Computed values

The (100) surface of Ni7Zn3 [C2/m] (12.4 Å film) was studied in hybrid DFT (HSE06) (remark: doubtful: it includes the strain energy of another functional's geometry), where its γ_surf equals 1.26 J/m². Within DFT (r2SCAN), AgLa3O6 [P2/m, no. 10] is found to have an a-axis lattice constant of 3.973 Å, a b of 5.751 Å, a length of lattice vector c of 6.974 Å, a mass per unit volume of 6.670 g cm⁻³, an average nearest-neighbor distance ⟨d_NN⟩ of 2.182 Å and a mean interatomic distance between silver and its 4 nearest neighbouring atoms of 2.005 Å. W3GeSi5 [Fmm2, no. 42] was studied in DFT (LDA), where its near-Fermi-level density of states (DOS, window half-width ≈ 0.4 eV) equals 0.165 states/eV per atom. Within DFT (PBEsol), the neutral V_Se defect (site 1 of 4) in HgCd5Se4Te2 [Cm, no. 8] (relative to the pure elements, supercell of 36 atoms) is found to have a ΔE_f of 2.50 eV. Within DFT (PBEsol), ZnRh9W2 [P4/mmm, no. 123] is found to have a near-Fermi-level density of states (DOS, window half-width ≈ 0.4 eV) of 0.760 states/eV per atom. Within SOGGA, the Ca_Mg defect (next to 10 Mg and 2 Ni) in NiMg5 [P-62m, no. 189] (1 out of 30) is found to have a ΔE_sub of 0.53 eV. The Ge_Sb defect in Y2Sb [I4/mmm, no. 139] (1 out of 10) was studied in DFT (PBEsol), where its ΔE_sub equals 0.57 eV. Within MACE-MPA-0 (machine-learned potential), Pt2Mg3Ba2 [C2/m, no. 12] is found to have an atomic volume of 27.0 Å3/atom. Within HSEsol, Ga5Sr(11-20) surface [P6/mmm, no. 191] (9.1 Å thin film) is found to have a calculated VBM–CBM gap of 0.00 eV. Within HSEsol, Co2YGe2(100) surface [P4/nmm, no. 129] (6.0 Å thin film) is found to have a calculated VBM–CBM gap of 0.00 eV. Within DFT (PBEsol), Fe substituting for Mn in Mn2PdNi9 [P4/mmm] (25% Fe) is found to have an a-axis lattice constant of 3.529 Å, a length of lattice vector c of 10.61 Å, a ⟨d⟩ from the doped site to its 12 NNs of 2.471 Å and a relative change in volume per atom of -0.376 %. The In_Ga defect (site 1 of 4) in Ga6P5Sb [Cm, no. 8] (1 out of 18) was studied in hybrid DFT (HSE06), where its ΔE_sub equals 0.32 eV. Within DFT (r2SCAN), AlPtO4 [Pmmm, no. 47] is found to have an a-axis lattice constant of 3.034 Å, a b of 6.303 Å, a length of lattice vector c of 6.308 Å, a mass per unit volume of 7.875 g cm⁻³, an average nearest-neighbor distance ⟨d_NN⟩ of 1.917 Å and a mean interatomic distance between platinum and its 6 nearest neighbouring atoms of 1.956 Å. CoSiGe [P4/nmm, no. 129] was studied in vdW-DF3-opt2, where its atomic volume equals 13.8 Å3/atom. Within DFT (r2SCAN), the (11-20) surface of SrCa2Mg2Ga2 [R-3m] (12.1 Å film) is found to have an average nearest-neighbor distance ⟨d_NN⟩ of 2.953 Å, a z_max − z_min of the slab's atomic positions of 10.34 Å and a closest atom–atom distance of 2.710 Å. The Ga_Mn defect in MnB2 [P6/mmm, no. 191] (1 out of 8) was studied in hybrid DFT (HSE06) (remark: not the ground state), where its near-Fermi-level density of states (DOS, window half-width ≈ 0.4 eV) equals 0.255 states/eV per atom, its spin polarisation in the vicinity of the Fermi level equals 36.86 %, its total spin moment per cell equals 22.39 μB and its largest on-site spin moment equals 3.413 μB. Within hybrid DFT (HSE06), the neutral Se_Bi defect in InBi2Se4I [C2/m, no. 12] (24-site supercell) is found to have a calculated largest energy gap near the Fermi level of 0.734 eV and a calculated highest occupied to lowest unoccupied eigenvalue gap of 0.000 eV. The Hf_Zr defect in AlPdZr2 [P4/mmm, no. 123] (1 out of 16) was studied in r2SCAN+rVV10, where its near-Fermi-level density of states (DOS, window half-width ≈ 0.4 eV) equals 0.707 states/eV per atom. ZnMgCa2N [P4/mmm, no. 123] was studied in HSE12s, where its K_0 equals 56 GPa. The Sc_Zr defect (site 1 of 2) in ordered Hf0.5Zr0.5SeTe [P3m1, no. 156] (1 out of 6) was studied in r2SCAN+D3(BJ), where its a-axis lattice constant equals 3.860 Å, its length of lattice vector c equals 26.04 Å, its ⟨d⟩ from the doped site to its 6 NNs equals 2.799 Å and its relative change in volume per atom equals -0.315 %. Within DFT (PBEsol), the Ru_Cd defect in zinc-blende CdSe (1 out of 16) (remark: doubtful: the moment doesn't fit the electron count, so bands are partly filled on this k-mesh) is found to have a total spin moment per cell of 1.75 μB and a largest on-site spin moment of 0.990 μB. Within HISS, Zr2Ni2Ge3 [P2_1/m, no. 11] is found to have a near-Fermi-level density of states (DOS, window half-width ≈ 0.4 eV) of 0.273 states/eV per atom. B5N4P [I-4, no. 82] was studied in DFT (LDA) (remark: doubtful: it includes the strain energy of another functional's geometry), where its enthalpy of formation equals -1.01 eV per atom. Within hybrid DFT (HSE06), a neutral N vacancy (site 4 of 8) in Y3Sc4InN8 [R3m] (48-atom cell) is found to have a calculated largest energy gap near the Fermi level of 0.903 eV and a calculated highest occupied to lowest unoccupied eigenvalue gap of 0.000 eV. A neutral Zn-on-La antisite in Mg8LaZn4 [I4/mmm] (52-atom cell) was studied in DFT (LDA), where its near-Fermi-level density of states (DOS, window half-width ≈ 0.4 eV) equals 0.371 states/eV per atom. MnCoS3(100) surface [P2_1/m, no. 11] (11.3 Å thin film) was studied in WC, where its total magnetic moment per atom equals 0.50 Bohr magnetons per atom. Within WC, Ge5Si(100) surface [P2_1/m, no. 11] (H-capped slab of thickness 13.8 Å) (remark: doubtful: it includes the strain energy of another functional's geometry) is found to have a surface formation energy with respect to the bulk and H2 molecules of 0.516 J/m². The (010) surface of Sc3NO3 [P21/m] (7.8 Å film) was studied in HSE12, where its valence band maximum below the vacuum level equals 5.32 eV. The (100) surface of Pt5Cu4 [I4/mmm] (16.1 Å film) was studied in MS-B86bl, where its calculated VBM–CBM gap equals 0.00 eV. The Br_S defect in TaHfS2Se2 [C2/m, no. 12] (1 out of 12) was studied in r2SCAN+SOC, where its near-Fermi-level density of states (DOS, window half-width ≈ 0.4 eV) equals 0.299 states/eV per atom. Within MS0, the P_N defect (site 1 of 6) in Al3B4N6As [R3m, no. 160] (x_P = 16.7%) is found to have a near-Fermi-level density of states (DOS, window half-width ≈ 0.4 eV) of 0.029 states/eV per atom. InHg2CuSe4 [Cm, no. 8] was studied in MS0 (remark: doubtful: it includes the strain energy of another functional's geometry), where its enthalpy of formation equals -0.30 eV per atom.